DFT results

Calculations on In4C3 [R-3m] with TM yield a density of states N(E) averaged over approximately EF ± 0.2 eV of 0.039 states/eV per atom.
With HSE06+D3, we obtain for Br4C6O6Ru2 [C2/m] (applied [100]–[010] shear of +3.6%) a calculated smallest direct gap of 3.584 eV, an E_strain of 0.360 meV/atom and a σ_shear of 0.158 GPa.
Calculations on CdSn2O2I2 [C2/m] with r2SCAN+rVV10 yield a volumetric mass density of 6.035 g/cm³, a mean nearest-neighbor separation of 2.403 angstrom, a lattice parameter a of 12.68 angstrom, a b of 3.903 angstrom, a c-axis lattice parameter of 8.436 angstrom and a cell angle beta (conventional cell) of 123.1 deg.
With MS-B86bl, we obtain for CaMgSTe [Amm2] an effective mass of electrons of 0.25 mₑ.
Calculations on CFN2Nd [Cmcm] with r2SCAN+SOC yield an orientationally averaged effective hole mass (harmonic average) of 0.744 mₑ, a maximum site-projected spin moment of 2.678 Bohr magnetons and a maximum on-site orbital magnetic moment (absolute value) of 0.439 Bohr magnetons.
With DFT-PBEsol, we obtain for Hf3O2Ti [C2/m] a calculated Eg of 0.00 eV.
With DFT-PBEsol, we obtain for OsRb3S4 [I4/mmm] a total magnetic moment per atom of 0.08 μB/atom.
Calculations on Fe2Ga4NiY [R-3m] with r2SCAN+rVV10 yield a volume per atom of 15.6 Å^3/atom.
With MACE-MPA-0 (machine-learned potential), we obtain for SiGe7 [P-4m2] (+3% uniaxial strain along [001]) a volume per atom of 23.2 Å^3/atom.
Calculations on BaVO2H [P4/mmm] with AM05 yield a density of states N(E) averaged over approximately EF ± 0.4 eV of 0.522 states/eV per atom and a maximum site-projected spin moment of 1.320 Bohr magnetons.
Calculations on YFe2CoC [P4/mmm] with DFT-HSE06 yield a calculated Eg of 0.00 eV.
With DFT-r2SCAN, we obtain for BaIn2Sb2Sr [P-3m1] a volumetric mass density of 5.515 g/cm³, a mean nearest-neighbor separation of 3.139 angstrom, a lattice parameter a of 4.700 angstrom, a c-axis lattice parameter of 10.99 angstrom and a mean In-site bond distance (CN = 3) of 2.986 angstrom.